Pa2Br8Cl in C2/m, No. 12 was studied in r2SCAN+rVV10, where its spin splitting between the valence band edges equals 1.90 eV and its fully spin-polarised energy range at the bottom of the conduction band equals 0.70 eV.
Within r2SCAN+rVV10, Rb2Cd2Po2S in C2/m, No. 12 is found to have a Bader volume averaged over Rb sites of 30.1 Å3, a Bader volume averaged over Cd sites of 23.8 Å3, a Bader volume averaged over Po sites of 54.2 Å3 and a Bader volume averaged over S sites of 34.4 Å3.